Simulation summary

| compound | space group | case | method | remark | result |
|---|---|---|---|---|---|
| zincblende ZnSe | F-43m, No. 216 | H_Se, charge +1, H relaxed off the site | r2SCAN | - | on-site force constant of H along the softest direction 1.4 eV/Å²; on-site force constant of H along the intermediate principal axis 2.2 eV/Å²; H self-force constant along the stiffest principal axis 5.1 eV/Å² |
| amorphous indium-zinc oxide (2:1 In:Zn) | - | In atom (bonded to 6 O at 2.05 to 2.38 Å), defect-free, quenched sample 3 | HSE06 on r2SCAN geometries | such values missed their lab check, which had only other elements; a learned potential made the glass | ¹¹⁵In NMR quadrupolar coupling parameter C_Q 207 MHz |
| clean Mo(110) | - | C atom (bonded to H, 2 C and Ru, and to Mo of the surface; C-C 1.44 to 1.49 Å, C-Ru 2.18 Å, C-surface Mo 2.46 Å) of intact adsorbed (benzene)(1,3-cyclohexadiene)ruthenium, coverage 0.89 per nm² | PBEsol ΔSCF on r2SCAN+rVV10 geometries | its lab check passed, but had no case like this; partly dissociated, with a bond stretched by over 18% | C 1s BE (vs. EF, one-point calibration to experiment) 284.76 eV |
| zincblende SiGe | F-43m, No. 216 | interstitial vanadium atom, an ordered alloy, charge 0, spin 1/2, about C3v symmetry, nucleus: Si with 4 Ge at 2.39 to 2.48 Å and 1 V at 2.43 Å, 2.43 Å from the atom with the most spin, mean of 3 alike | DD-PBE0 on HSE06 geometries | the ground state is unsure | Voronoi spin population of the atom 0.004 electrons |
| Pt at the Σ5 (210)[001] symmetric tilt grain boundary in fcc Ir | - | substituting for Ir 1.8 Å from the boundary plane, one solute atom per 0.83 nm² | r2SCAN | this method missed its lab check | segregation energy relative to a substitutional site in bulk Ir (negative = favorable segregation) -0.22 eV |
| As_2O≡Ga• centre near the interface of Al2O3 on Ga-terminated GaAs(001) | - | 0.8 Å into the GaAs from interface 1, the upper cation-terminated (001) face of GaAs against Al2O3, total charge 0, reaction: among the atoms of Ga-H + HF, a step that breaks Ga-H, Al-O, Al-O, O-Al and F-H and forms Ga-O, O-Al, O-Al, Al-F, Al-F, Al-O, Al-O and H-H | r2SCAN+rVV10 | one path at one site in one model; a more direct path may be much lower; the start is hardly a minimum; not checked against measurements | ETS − EIS 0.01 eV |
| TiN(100) after 5.6 per nm² N-to-3 Cl replacements on the bare surface | - | recoil ejection of TiCl3 from the surface, kick along the outward normal to the group TiCl3 as a whole, which has 2 Ti-Cl bonds to the surface and whose Ti lies 1.39 Å below the highest atom, 0.71 nm² cell at 0 K | PBEsol on r2SCAN geometries | not checked against measurements | energy to remove a neutral TiCl3 fragment to infinity without any relaxation 3.01 eV |
| zincblende BAs | - | Ti_i, in the lowest form on its migration path | PBEsol | not checked against measurements | triply degenerate eigenvalue of the elastic dipole tensor (q = +1, EF = Ev, > 0 for dilatation of the crystal) 14.3 eV |
| MgO | Fm-3m | Sc on Mg's site next to a vacancy of O, charge 0, spin 1/2, about C2v symmetry, nucleus: Sc with 5 O at 2.13 to 2.25 Å, part of the defect and with the most spin | DD-PBE0 on HSE06 geometries | not checked against measurements | CQ(⁴⁵Sc) 6.20 MHz |
| gas-phase dissociative ionization e⁻ + SbCl2(NEt2) → SbCl2 + NEt2⁺ (rearranged) + 2 e⁻ | - | - | r2SCAN-D4//ωB97X-D3(BJ) | not checked against measurements | 0 K thermochemical threshold energy 7.41 eV |
| w-AlN | - | (C_N–Ga_Al) defect complex, charge 0, spin 1/2, about C1 symmetry, nucleus: C with 1 Ga at 1.93 Å and 3 Al at 1.94 to 2.04 Å, part of the defect and with the most spin | PBEsol on HSE06 geometries | - | A_iso(¹³C) 27.9 MHz; anisotropic ¹³C HFC A_aniso (A∥ = A_iso + 2A_aniso) 47.5 MHz; Voronoi spin population of the atom 0.527 electrons |
| amorphous Ga-Zn oxide (Ga:Zn = 2:1) | - | Ga atom (neighbours O at 1.83, 1.83 and 1.86 Å; H at 1.63 Å; nearest metal Zn at 3.07 Å; 1.63 Å from the defect) at interstitial H (charge -1; as H on metal; nearest metals Ga at 1.6 Å, Zn at 1.8 Å, Ga at 3.0 Å, Ga at 3.1 Å and Ga at 3.2 Å) | LAK on r2SCAN geometries | such values missed their lab check; a learned potential made the glass; usually not the lowest form at this charge; includes a lasting rearrangement of the glass | ⁷¹Ga QCC (C_Q) 10.8 MHz; quadrupolar asymmetry 0.79 |
| c-In2O3 | - | Zn_In, on the In site with 6 O neighbours at a mean 2.19 Å, net spin 2 μB at charge +1 and 1 μB at charge 0 | r2SCAN | the same atoms are lower as another defect; such values missed their lab check | energy of the effective phonon mode at charge +1, 1D configuration coordinate for the +1/0 transition 28 meV; energy released on relaxing charge state 0 from the equilibrium geometry of charge state +1 to its own 0.37 eV; electron–phonon coupling strength (Huang–Rhys factor) in charge state 0, from the geometry of charge state +1 7.5; energy of the effective phonon mode at charge 0, 1D configuration coordinate for the +1/0 transition 34 meV; luminescence band width at 0 K for capture of an electron by the defect with charge +1 0.35 eV |
| bare β-Ga2O3(010) | - | ordered monolayer of the amine C10H6F17N (R-NH2 → RNH2*, R = 1H,1H,2H,2H-perfluorodecyl), 1.46 molecules per nm², 1 per cell | optB88-vdW on rev-vdW-DF2 geometries | this kind of calculation missed its lab check; such changes were mostly too negative | work function change upon coating (vacuum level shift, no band bending) -0.66 eV |
| gallium vacancy near the interface of HfO2 with the (110) surface of GaAs | - | 3.3 Å into the GaAs from interface 2, the lower (110) face of GaAs against HfO2, at a site bonded to 4 As | r2SCAN | one site in one model; a metastable level in HSE06; the defect moves or rebonds away from this site; the same calculation in HSE06 missed its lab check | E(+1/0) − EV, with EV of GaAs 0.48 eV |
| 4H-SiC | P63mc | Al on Si's site next to Si on C's site, on the quasi-cubic site of C and the quasi-cubic site of Si, net spin 1 μB at charge 0 and 0 μB at charge -1 | DD-r2SCAN | the pair isn't bound at some charges; such values missed their lab check | luminescence band width at 0 K for capture of an electron by the defect with charge 0 0.41 eV; spectral width of the emission at T = 0 K (h⁺ capture, initial q = -1) 0.39 eV |
| amorphous indium gallium zinc oxide with an atomic ratio of In:Ga:Zn = 3:1:1 | - | O atom (bonded to 4 In; 3.53 Å from the defect) at an O vacancy (charge +2; the missing O was bonded to 4 In; nearest metals In at 2.2 Å, In at 2.5 Å, In at 2.6 Å, In at 2.7 Å and In at 3.1 Å) | LAK on r2SCAN geometries | such values missed their lab check; a learned potential made the glass; the sign means little, as η is near 1 | C_Q(¹⁷O) 3.12 MHz |
| Zn2SnO4 (P4122) with Si on 6.25% of the Zn sites (1.5×10²¹ cm⁻³) | - | periodic array of neutral dopants, site beside 4 O, at the undoped r2SCAN lattice, site symmetry 2, no spin-orbit coupling | TASK on r2SCAN geometries | the same calculation in HSE06 missed its lab check; another form is close in energy, and other methods may prefer it | calculated band-gap change ΔEg for jellium electron doping of the pure host to the same carrier concentration -0.104 eV; shift of the absorption edge to higher energy in the dopant-free host with the same number of extra electrons in jellium 1.736 eV; electron optical effective mass (undoped host, same electron concentration, jellium background) 0.607 m₀; bare plasma energy of the jellium-doped host at the same electron density 2.65 eV |
| W(CO)6/monolayer WSe2, freestanding | - | coverage 0.66 per nm², intact | ωB97M-V//r2SCAN+rVV10 | not checked against measurements | adsorption energy (negative if bound) -0.44 eV |
| the aqueous cleavage of the Si-N bond of SiF3-NHCH3 (a cluster model of SiCN) by acid hydrolysis with H3O⁺ | - | 3 further explicit waters, etchant at 1 mol/L, associative path | r2SCAN-D4/SMD//B3LYP-D4 | this method missed its lab check; probably too high, as the hydronium must stay beside the bond; ωB97M-V's Si-N barriers are far below those from measured etch rates | Gibbs energy of activation at 25 °C taken as the largest increase from the reactants or any preceding minimum on or off the reaction path 62.2 kJ mol⁻¹; log₁₀(k_TST/s⁻¹) per bond (25 °C, [etchant] = 1 M) 1.9 |
| cyclo[C(O)CHCH2CHCHCHCHCH]_ads → cyclo[CCHCH2CHCHCHCHCH]_ads + O_ads at the rhodium (100) surface | - | - | RPBE//rev-vdW-DF2 | not checked against measurements | ΔEr (each adsorbed species calculated separately) 0.52 eV |
| CoSi2 | Fm-3m, No. 225 | vanadium at the Co position, rich limits set by the pure elements or spontaneous vacancies, ignoring other compounds | r2SCAN | not checked against measurements | solution energy of V under Co-rich conditions, relative to bulk V 2.14 eV; solution energy of V under Si-rich conditions, relative to bulk V 0.91 eV |
| MoN | Pnma | Br migration by the interstitial mechanism, at rest Br takes a site of N and pushes that atom out | PBEsol on rescaled r2SCAN geometries | not checked against measurements; the small cell strains the interstitial, raising its energy; the small cell strains the saddle, raising its energy; the barrier along one axis is at rougher settings; one hop wasn't confirmed by a DFT saddle, so a barrier may be higher; a lower path may have been missed | Em along [010] (no ZPE) 4.98 eV; diffusion barrier along [010] with r2SCAN zero-point correction 4.96 eV |
| zinc-blende GaAs | F-43m | Ir on Ga's site, net spin 2 μB at charge 0 and 3 μB at charge -1 | DD-r2SCAN | the spin is unsure; the carrier changes its orbital on the way; from an extrapolated curve; such barriers missed their lab check, and real ones can be far lower | classical hole-capture energy barrier from the crossing of the configuration-coordinate curves, initial charge -1 1.02 eV |